HSE predicts that K3Na3Cd3Sn2PbS12 (No. 5) has a median photon energy hν for optical transitions of 6.793 eV.
r²SCAN gives V2CuGa (No. 11) an a of 3.983 Å, a cell parameter along the b axis of 3.161 Å, a c of 8.371 Å, a density ρ of 7.417 g/cm^3, an average nearest-neighbour interatomic distance of 2.541 Å and a conventional-cell β of 92.42 degrees.